## Cu3TaTe3S in R3m
HSEsol results
remark: without LO-TO splitting
top optical phonon: 416 cm-1

## CaAl2O4 in P21/c
r²SCANh results
calculated band gap: 6.1 eV

## monoclinic BiNiO3 in P21/c
r²SCAN results
width of the hyperbolic range of photon energy: 0.00 eV
chroma C*: 7
lightness L*: 60.3
redness a*: 1
yellowness b*: 7
share of sunlight that a flat surface absorbs: 64 %

## alpha-SrCr2O4
r²SCAN results
energy of formation: -2.7 eV/atom